Computed values

orthorhombic Bi2Se3, substitutional Pb on the Bi site (Pb_Bi), Wyckoff site 4c, atomic coordinates 0.01, 0.25, 0.17 | r²SCAN+rVV10 with HSE06 band edges | transition level (+/-) above E_v: 0.41 eV | transition level (+/-) below E_c: 1.12 eV